r²SCAN run on In5GaSb6 (P-4m2, No. 115) finished: heat of formation = -0.2 eV/atom
WC run on Cu2GaAlS4 (I-4, No. 82) (remark: doubtful: it includes the strain energy of another functional's geometry) finished: heat of formation = -0.7 eV/atom
LDA run on AlBN2 (R3m, No. 160) (remark: doubtful: it includes the strain energy of another functional's geometry) finished: heat of formation = -1.3 eV/atom
PBEsol run on SnCdO2 (P4mm, No. 99) (remark: doubtful: it includes the strain energy of another functional's geometry) finished: heat of formation = -1.0 eV/atom